Calculated properties

Si$_{2}$H$_{6}$ on Ir(111) precovered with 0.25 ML O in fcc sites, (2×2) cell, coverage 0.98 per nm², reacted: split into SiOH (with O from the surface, on Ir), 4 × H (on Ir) and SiH (on Ir and O), 4 Si-H and 1 Si-Si bonds opened
functional: r2SCAN+rVV10
E$_{c}$^nl contribution to E$_{ads}$: -0.55 eV

GeBr$_{4}$ adsorbed on the bare (111) facet of Cu, coverage 1.14 per nm², reacted: split into GeBr2 (on Cu) and 2 × Br (on Cu), 2 Br-Ge bonds opened
functional: r2SCAN+rVV10
E$_{c}$^nl contribution to E$_{ads}$: -0.92 eV

F$_{2}$ on unpassivated CoSi$_{2}$(111), Si-Co-Si trilayer-terminated, coverage 0.91 per nm², reacted: split into 2 × F (on Si), 1 F-F bond opened
functional: r2SCAN+rVV10
E$_{c}$^nl contribution to E$_{ads}$: -0.15 eV

adsorbed ClF$_{3}$ on the distorted bare c-TaN(100) surface, coverage 0.65 per nm², reacted: split into Cl (on Ta) and 3 × F (on Ta), 3 Cl-F bonds opened
functional: r2SCAN+rVV10
remark: the thin slab distorts; the surface is metastable, as it has a lower form
E$_{c}$^nl contribution to E$_{ads}$: -0.27 eV

B2H6 adsorbed on bare Ta(110), coverage 0.81 per nm², reacted: split into 2 × BH2 (on Ta) and 2 × H (on Ta), 4 B-H bonds opened
functional: r2SCAN+rVV10
E$_{c}$^nl contribution to E$_{ads}$: -0.36 eV

GeH4 adsorbed on bare TiN(111), ending in Ti, coverage 1.08 per nm², reacted: split into GeH (on Ti) and 3 × H (on Ti), 3 Ge-H bonds opened
functional: r2SCAN+rVV10
remark: may include a change of the slab's magnetic state; the slab's magnetism is unchecked; the slab's magnetism is probably much exaggerated
E$_{c}$^nl contribution to E$_{ads}$: -0.28 eV

Cl$_{2}$ adsorbed on the bare (111) facet of Al, coverage 0.91 per nm², reacted: split into 2 × Cl (on Al), 1 Cl-Cl bond opened
functional: r2SCAN+rVV10
E$_{c}$^nl contribution to E$_{ads}$: -0.15 eV

InMe3 adsorbed on bare W(110), coverage 0.88 per nm², reacted: split into InCH3 (on W) and 2 × CH3 (on W), 2 In-C bonds opened
functional: r2SCAN+rVV10
E$_{c}$^nl contribution to E$_{ads}$: -0.69 eV

OH adsorbed on bare β-Ga2O3(010), coverage 0.73 per nm², intact
functional: r2SCAN+rVV10
remark: the gap nearly closes, so it's sensitive to the cell and method; the surface is metastable, as it has a lower form
E$_{c}$^nl contribution to E$_{ads}$: -0.08 eV
zero-point vibrational energy difference upon adsorption: 0.17 eV
highest harmonic wavenumber of the adsorbate: 3686 cm^-1

F* on clean GaSb(110), at an adsorbate coverage of 0.63 per square nanometre
functional: r2SCAN+rVV10
remark: a self-trapped state could be lower; the gap nearly closes, so it's sensitive to the cell and method
E$_{c}$^nl contribution to E$_{ads}$: -0.04 eV
zero-point vibrational energy difference upon adsorption: 0.05 eV
highest harmonic wavenumber of the adsorbate: 596 cm^-1

HBr/(2×1)-O/Mo(110) with half a monolayer of threefold-site O, coverage 0.89 per nm², reacted: split into Br (on Mo) and H (on Mo), 1 Br-H bond opened
functional: r2SCAN+rVV10
E$_{c}$^nl contribution to E$_{ads}$: -0.29 eV

Br$_{2}$ adsorbed on the clean, buckled-dimer Si(100)-p(2×2) surface, coverage 0.85 per nm², reacted: split into 2 × Br (on Si), 1 Br-Br bond opened
functional: r2SCAN+rVV10
E$_{c}$^nl contribution to E$_{ads}$: -0.20 eV

HCl on alpha-Al$_{2}$O$_{3}$(1-102) bearing 4.1 singly coordinated OH and 4.1 bridging OH per nm², coverage 0.82 per nm², reacted: split into Cl (on Al) and H (on O), 1 Cl-H bond opened
functional: r2SCAN+rVV10
E$_{c}$^nl contribution to E$_{ads}$: -0.19 eV

atomic H adsorbed on fluorinated bixbyite In2O3(111), with 3.4 bridging F per nm², at an adsorbate coverage of 0.56 per square nanometre
functional: r2SCAN+rVV10
remark: a self-trapped state could be lower; the gap nearly closes, so it's sensitive to the cell and method
E$_{c}$^nl contribution to E$_{ads}$: -0.04 eV
zero-point vibrational energy difference upon adsorption: 0.31 eV
highest harmonic wavenumber of the adsorbate: 3627 cm^-1

atomic H adsorbed on aminated monoclinic HfO2(001), with 3.8 bridging NH2 and 3.8 bridging OH per nm², at an adsorbate coverage of 0.95 per square nanometre
functional: r2SCAN+rVV10
remark: a self-trapped state could be lower; the gap nearly closes, so it's sensitive to the cell and method; the surface is metastable, as it has a lower form; a bond of the surface opens
E$_{c}$^nl contribution to E$_{ads}$: -0.02 eV
zero-point vibrational energy difference upon adsorption: 0.34 eV
highest harmonic wavenumber of the adsorbate: 3129 cm^-1

ZrCl$_{4}$/Cu$_{2}$O(111), clean surface, not dissociated, surface concentration 0.81E14 cm-2
functional: r2SCAN+rVV10
remark: partly dissociated, with a bond stretched by over 18%; the gap nearly closes, so it's sensitive to the cell and method; a bond of the surface opens
E$_{c}$^nl contribution to E$_{ads}$: -0.64 eV
zero-point vibrational energy difference upon adsorption: 0.04 eV
highest harmonic wavenumber of the adsorbate: 411 cm^-1